First-principles data

With r²SCAN on r²SCAN+rVV10 geometries, we obtain for a free-standing (101) film of 6 cation layers cut from anatase (I41/amd) TiO2 (2×1 cell, bare, doped with 2 Dy for Ti and 1 O vacancy per 39 Å² cell, dopants in the outermost cation layer) (remark: not checked against measurements) a solution energy (taking up bixbyite Dy2O3 and giving off rutile TiO2) of 0.683 eV per Dy and a ΔE_vac(doped) − ΔE_vac(undoped) with ΔE_vac taken as dopant-side face minus far face of -1.23 eV.